crystal  system  functional  remark  result
reaction Rh(acac)3* → Rh(CH₃C(O)CHC(CH₂)O)(acac)2* + H* on Rh(211) predosed with 5.6 CO per nm²  1.78 nm² cell, acac: acetylacetonate  harmonic transition-state theory on r2SCAN+rVV10//rev-vdW-DF2  the same calculation in rev-vdW-DF2 missed its lab check on clean surfaces' barriers; the slab's lower magnetic state isn't used; may be too fast, as any rise to the separated fragments isn't counted  log₁₀ of the forward rate constant kf (s⁻¹) at 200 °C 8.8; log₁₀ of the forward rate constant kf (s⁻¹) at 300 °C 9.5; log₁₀ of the forward rate constant kf (s⁻¹) at 400 °C 10.0
the reaction Al(CH3)3* → Al(CH3)2* + CH3* on Mo(110) precovered with 2.3 acac per nm²  1.75 nm² cell, acac: acetylacetonate  harmonic transition-state theory on r2SCAN+rVV10//rev-vdW-DF2  the same calculation in rev-vdW-DF2 missed its lab check on clean surfaces' barriers; the layer has a lower arrangement that the search missed; may be too fast, as any rise to the separated fragments isn't counted  log₁₀ of the forward rate constant kf (s⁻¹) at 200 °C 11.2; log₁₀ of the forward rate constant kf (s⁻¹) at 300 °C 11.6; log₁₀ of the forward rate constant kf (s⁻¹) at 400 °C 11.9; log10 of the reactive sticking coefficient at 300 °C, neglecting site blocking by the layer 0.0
reaction Ni(iPr-amd)2* → Ni(iPr-amd)* + iPr-amd* on Ni/Si-terminated NiSi(111) precovered with 2.6 Si per nm²  1.54 nm² cell, iPr-amd: N,N'-diisopropylacetamidinate  harmonic transition-state theory on RPBE//rev-vdW-DF2  the surface itself rearranges; the layer rearranges into a higher form than its reference, and a lower one may exist; the path may rise further; only an estimate, as no saddle converged; may be too fast, as any rise to the separated fragments isn't counted  log₁₀ of the forward rate constant kf (s⁻¹) at 200 °C -3.2; log₁₀ of the forward rate constant kf (s⁻¹) at 300 °C -0.3; log₁₀ of the forward rate constant kf (s⁻¹) at 400 °C 1.7
elementary step AlH(CH₃)₂* → Al(CH₃)₂* + H* on RuAl(100) (Al termination) with CO pre-adsorbed at 11.2 per nm²  cell cross-section 1.07 nm^2  harmonic transition-state theory on r2SCAN+rVV10//rev-vdW-DF2  the same calculation in rev-vdW-DF2 missed its lab check on clean surfaces' barriers; an adsorbed state may be short-lived; the surface itself rearranges; the layer rearranges into a higher form than its reference, and a lower one may exist  log₁₀ of the forward rate constant kf (s⁻¹) at 200 °C -0.7; log₁₀ of the forward rate constant kf (s⁻¹) at 300 °C 1.1; log₁₀ of the forward rate constant kf (s⁻¹) at 400 °C 2.4
reaction Ir(CH2CHCHCH2)(Cp)* → Ir(CH2CHCHCH2)* + (Cp)* on Ir(111) precovered with 5.6 NH per nm²  cell cross-section 1.61 nm^2  harmonic transition-state theory on r2SCAN+rVV10//rev-vdW-DF2  the same calculation in rev-vdW-DF2 missed its lab check on clean surfaces' barriers; the layer rearranges into a lower form than its reference; the layer has a lower arrangement that the search missed; counts from the reactant's rearranged layer; the top may be too high, as its layer is in a higher form than the reactant's; the search may have missed a lower arrangement of the layer; DFT didn't follow the whole path; may be too fast, as any rise to the separated fragments isn't counted  log₁₀ of the forward rate constant kf (s⁻¹) at 200 °C -12.4; log₁₀ of the forward rate constant kf (s⁻¹) at 300 °C -8.1; log₁₀ of the forward rate constant kf (s⁻¹) at 400 °C -5.1
Hf(NH₂)F₃* → Hf(NH₂)F₂* + F* on Hf/N-terminated HfN(100)  -  harmonic transition-state theory on r2SCAN+rVV10//rev-vdW-DF2  the same calculation in rev-vdW-DF2 missed its lab check on barriers  log₁₀ of the forward rate constant kf (s⁻¹) at 200 °C -0.3; log₁₀ of the forward rate constant kf (s⁻¹) at 300 °C 2.1; log₁₀ of the forward rate constant kf (s⁻¹) at 400 °C 3.8; log10 of the reverse reaction rate per site in s⁻¹ at unit coverages and 300 °C 5.1
*Al(C₂H₅)₂F → *Al(C₂H₅)₂ + *F on NiAl(100) (Al-terminated)  -  harmonic transition-state theory on rev-vdW-DF2  this method missed its lab check on barriers  log₁₀ of the forward rate constant kf (s⁻¹) at 200 °C 8.9; log₁₀ of the forward rate constant kf (s⁻¹) at 300 °C 9.7; log₁₀ of the forward rate constant kf (s⁻¹) at 400 °C 10.2; log10 of the reverse reaction rate per site in s⁻¹ at unit coverages and 300 °C 7.6; common logarithm of the reaction probability per molecule striking the surface from the gas at 300 °C 0.0
adsorbed HCHO → adsorbed HCO + adsorbed H on η2-CuAl(001) with Al/Cu termination, lattice axes labelled so that b < c < a  -  harmonic transition-state theory on optB88-vdW//rev-vdW-DF2  the same calculation in rev-vdW-DF2 missed its lab check on barriers  log₁₀ of the forward rate constant kf (s⁻¹) at 200 °C 5.3; log₁₀ of the forward rate constant kf (s⁻¹) at 300 °C 6.7; log₁₀ of the forward rate constant kf (s⁻¹) at 400 °C 7.6; log10 of the reverse reaction rate per site in s⁻¹ at unit coverages and 300 °C 11.1; common logarithm of the reaction probability per molecule striking the surface from the gas at 300 °C 0.0
reaction Ru(Me-amd)2(CO)2* → Ru(Me-amd)(CO)2* + Me-amd* on Ru(0001) precovered with 10.1 H per nm²  1.59 nm² cell, Me-amd: N,N'-dimethylacetamidinate  harmonic transition-state theory on r2SCAN+rVV10//rev-vdW-DF2  the same calculation in rev-vdW-DF2 missed its lab check on clean surfaces' barriers; the search may have missed a lower arrangement of the layer; may be too fast, as any rise to the separated fragments isn't counted  log₁₀ of the forward rate constant kf (s⁻¹) at 200 °C 9.4; log₁₀ of the forward rate constant kf (s⁻¹) at 300 °C 10.2; log₁₀ of the forward rate constant kf (s⁻¹) at 400 °C 10.8
reaction Zr(CH3CH(CH2)CH3)Cl3* → Zr(CH3C(CH2)CH3)Cl3* + H* on Al-terminated D023-ZrAl3(110)  -  harmonic transition-state theory on optB88-vdW//rev-vdW-DF2  the same calculation in rev-vdW-DF2 missed its lab check on barriers; the barrier may be too low, as DFT didn't follow the whole path  log₁₀ of the forward rate constant kf (s⁻¹) at 200 °C 9.0; log₁₀ of the forward rate constant kf (s⁻¹) at 300 °C 9.8; log₁₀ of the forward rate constant kf (s⁻¹) at 400 °C 10.3; log10 of the reverse reaction rate per site in s⁻¹ at unit coverages and 300 °C 9.0
reaction Ti(C6H6)* → Ti(cyclo[CCHCHCHCHCH])* + H* on Si/Ti-terminated C54-TiSi2(131) (axes a < b < c)  -  harmonic transition-state theory on rev-vdW-DF2  this method missed its lab check on barriers  log₁₀ of the forward rate constant kf (s⁻¹) at 200 °C 3.7; log₁₀ of the forward rate constant kf (s⁻¹) at 300 °C 5.3; log₁₀ of the forward rate constant kf (s⁻¹) at 400 °C 6.5; log10 of the reverse reaction rate per site in s⁻¹ at unit coverages and 300 °C 7.3
elementary step CH₃CHCH₃* → CH₃CCH₃* + H* on the Al/Cu-terminated θ-CuAl₂(101) surface  -  harmonic transition-state theory on r2SCAN+rVV10//rev-vdW-DF2  the same calculation in rev-vdW-DF2 missed its lab check on barriers  log₁₀ of the forward rate constant kf (s⁻¹) at 200 °C 1.0; log₁₀ of the forward rate constant kf (s⁻¹) at 300 °C 3.0; log₁₀ of the forward rate constant kf (s⁻¹) at 400 °C 4.4; log10 of the reverse reaction rate per site in s⁻¹ at unit coverages and 300 °C 7.5
elementary step Co(CH₂CHCH₂)(CO)₃* → Co(CH₂CHCH)(CO)₃* + H* on CoSi₂(111) (Si termination) with CH₂CHCH₂ pre-adsorbed at 6.1 per nm²  cell cross-section 1.49 nm^2  harmonic transition-state theory on RPBE//rev-vdW-DF2  the surface itself rearranges; may be too fast, as any rise to the separated fragments isn't counted; the reactant is unbound in this method, so this means little  log₁₀ of the forward rate constant kf (s⁻¹) at 200 °C -21.9; log₁₀ of the forward rate constant kf (s⁻¹) at 300 °C -16.0; log₁₀ of the forward rate constant kf (s⁻¹) at 400 °C -11.9
F loss from MoF₅* to give MoF₄* and F* on the Si-terminated (110) facet of Mo₃Si already carrying 7.4 Cl adatoms per nm²  cell cross-section 1.35 nm^2  harmonic transition-state theory on rev-vdW-DF2  this method missed its lab check on clean surfaces' barriers; the layer rearranges into a higher form than its reference, and a lower one may exist; it may split as it lands; the saddle has no imaginary mode on a rigid slab; may be too fast, as any rise to the separated fragments isn't counted  log₁₀ of the forward rate constant kf (s⁻¹) at 200 °C 7.3; log₁₀ of the forward rate constant kf (s⁻¹) at 300 °C 8.3; log₁₀ of the forward rate constant kf (s⁻¹) at 400 °C 9.1
the reaction CH3OH* → CH2OH* + H* on Al-terminated Ni2Al3(10-11)  -  harmonic transition-state theory on optB88-vdW//rev-vdW-DF2  the same calculation in rev-vdW-DF2 missed its lab check on barriers  log₁₀ of the forward rate constant kf (s⁻¹) at 200 °C -1.6; log₁₀ of the forward rate constant kf (s⁻¹) at 300 °C 0.7; log₁₀ of the forward rate constant kf (s⁻¹) at 400 °C 2.3; log10 of the reverse reaction rate per site in s⁻¹ at unit coverages and 300 °C -4.6; common logarithm of the reaction probability per molecule striking the surface from the gas at 300 °C -7.4